Computed values

bare Mo(110), band of the rock of CH3 bonded to Ga (the higher in wavenumber of 2 such; one mode per cell) at the reacting site after the step GaMe3 → GaMe2* + Me*, 1.1 nm² cell | DFT (PBEsol) (remark: not checked against measurements; the product may have lower forms) | out-of-plane IR intensity per cell 12 km/mol
m-HfO$_{2}$, C-Sn pair (C$_{O}$–Sn$_{Hf}$), charge +1, spin 1/2, on the O site with 3 Hf at a mean 2.08 Å, about C1 symmetry, nucleus: O with 4 Hf at 2.11 to 2.25 Å, 2.7 Å from the atom with the most spin | HSE06 hybrid DFT (remark: this charge is never the stable one) | p-orbital spin population in the atom's PAW sphere 0.013 electrons
intermediate in the gas-phase ligand-exchange reaction PtH(CH$_{3}$)(CO)$_{2}$ + SiH$_{4}$ → PtH$_{2}$(CO)$_{2}$ + SiH$_{3}$CH$_{3}$, spin singlet, Pt-C retained and Pt-H formed, other reacting bonds absent | ωB97M-V//ωB97X-D3(BJ) (remark: not checked against measurements) | enthalpy at 298 K with respect to the infinitely separated reactants 2.7 kJ mol⁻¹
bare CoSi2(111), ending in a Si-Co-Si trilayer, ordered monolayer of the amine C6H7N (R-NH2 → RNH2*, R = phenyl), molecules packed at 4.1 per nm², 2 to a cell | optB88-vdW on rev-vdW-DF2 geometries (remark: not checked against measurements; noisy by about 0.05 eV) | work function Φ of the uncoated substrate 5.31 eV
O-covered Ir(111) (0.25 ML, fcc sites, 2×2), O atom (bonded to W) of intact adsorbed WOCl4, coverage = 0.98/nm2 | r2SCAN ΔSCF on r2SCAN+rVV10 geometries (remark: its lab check passed, but had no case like this; partly dissociated, with a bond stretched by over 18%; at best metastable, as a reacted form is lower; a bond of the surface opens) | E$_{B}$(O 1s) (E$_{F}$ = 0, calibrated to one experimental line) 529.82 eV
monoclinic Ga$_{2}$O$_{3}$, F-Fe pair (F$_{O}$–Fe$_{Ga}$), charge +1, spin 5/2, on the O site with 3 Ga at a mean 1.91 Å and the Ga site with 6 O at a mean 2.00 Å, about C1 symmetry, nucleus: Fe with 5 O at 1.93 to 2.10 Å and 1 F at 2.19 Å, part of the defect and with the most spin | HSE06 hybrid DFT (remark: transition-metal guests' couplings missed their lab check; the orbital term is left out, and may be large) | ⁵⁷Fe hyperfine coupling constant A$_{1}$ (principal values A$_{1}$, A$_{2}$, A$_{3}$ in order of increasing magnitude) -19.6 MHz | ⁵⁷Fe principal HFCC (middle of the three by magnitude) -20.0 MHz | ⁵⁷Fe hyperfine A-tensor principal value (largest in magnitude) -20.1 MHz | core contribution to A$_{iso}$(⁵⁷Fe) -29.9 MHz
gaseous Cr(NH2), name: amidochromium | ωB97M-V//ωB97X-D3(BJ) (remark: not checked against measurements) | adiabatic electron affinity (AEA) 0.63 eV
Al_4/TaC(100) (clean surface), prior to any reaction with the substrate | RPBE (remark: the same calculation in r2SCAN+rVV10 missed its lab check) | relative energy of the upright or heaped isomer with respect to the flat-lying isomer 0.87 eV
aqueous conversion of [Ba(C3H2O4)(H2O)8] (tricapped trigonal prismatic, singlet, ligand bound by 1 carboxyl O) to [Ba(C3H2O4)(H2O)7] (dodecahedral, singlet, ligand bound by 1 carboxyl O), balanced by liquid water; ligand, in any protonation state: malonate | PBE0-D3(BJ)/SMD//B3LYP-D4 with no outer waters (remark: not checked against measurements) | ΔG°(25 °C) -17.3 kJ mol⁻¹
NH$_{3}$ on η2-CuAl(001), Al/Cu termination, axes chosen so that b < c < a | optB88-vdW//rev-vdW-DF2 (remark: the same calculation in rev-vdW-DF2 missed its lab check) | E$_{ads}$ (negative if bound) -1.12 eV
α-Al2O3 (R-3c), interstitial Ir, charge +2, spin 1/2, about Ci symmetry, nucleus: O with 4 Al at 1.85 to 1.99 Å, 4.68 Å from the atom with the most spin, mean of 2 alike | PBEsol on HSE06 geometries | a$_{iso}$(¹⁷O) -6.68 MHz | ¹⁷O anisotropic HFCC A$_{aniso}$ (A∥ = A$_{iso}$ + 2A_aniso) -1.12 MHz | ¹⁷O C$_{Q}$ 2.14 MHz | integrated spin magnetization in the atom's Voronoi volume 0.007 electrons
Si–N bond cleavage in the silicon nitride cluster model Si(NHSiH$_{3}$)(OH)$_{2}$-NHSiH$_{3}$ by two HF molecules in aqueous solution, associative mechanism, not the lowest pathway located, 3 additional explicit waters, preformed etchant complex at 1 mol/L | ωB97M-V/SMD//B3LYP-D4 (remark: this method missed its lab check; ωB97M-V's Si-N barriers are far below those from measured etch rates) | activation free energy at 25 °C (largest rise from the reactants or any earlier minimum) 47.8 kJ mol⁻¹
c-Si, In-Zn pair (In$_{Si}$–Zn$_{Si}$), lowest-energy configuration for each charge state | HSE06 hybrid DFT | lowest principal value of the defect elastic dipole, q = -1, Fermi energy at the valence-band maximum (expansion positive) -1.6 eV | intermediate principal value of the elastic dipole tensor (positive = expansive) for charge state -1, Fermi level at the VBM 13.7 eV | largest principal elastic dipole component, q = -1, Fermi level referenced to and set at the VBM (positive sign for lattice dilation) 13.7 eV
monoclinic ZrO2 (P21/c), Ni on Zr's site, charge 0, spin 1, about C1 symmetry, nucleus: Zr with 7 O at 2.05 to 2.28 Å, 3.87 Å from the atom with the most spin | DD-PBE0 on HSE06 geometries (remark: hardly checked against measurements for such a metal; a lower, rearranged state exists; the isotropic part is numerically unsure by about 3 MHz; the isotropic part lacks core polarization) | isotropic component of the ⁹¹Zr hyperfine tensor 4.47 MHz
rutile SnO$_{2}$, In-Nb pair (In$_{Sn}$–Nb$_{Sn}$), charge +1, spin 1/2, about Cs symmetry, nucleus: Sn with 6 O at 2.05 to 2.08 Å, 4.77 Å from the atom with the most spin, mean of 2 alike | PBEsol on HSE06 geometries | integrated spin magnetization in the atom's Voronoi volume -0.001 electrons
PtAl2 (Fm-3m), fluorite-type structure, in shear on (110) along [1-10], other stresses relaxed | r2SCAN meta-GGA (remark: past the first instability in r2SCAN) | interatomic distance of the Al-Al neighbours stretched most by the load at 35% strain in shear 3.575 Å | interatomic distance of the Al-Al neighbours stretched most by the load at 38.5% strain in shear 3.635 Å | interatomic distance of the Al-Al neighbours stretched most by the load at 42% strain in shear 3.688 Å | interatomic distance of the Al-Al neighbours stretched most by the load at 42.9% strain in shear 3.693 Å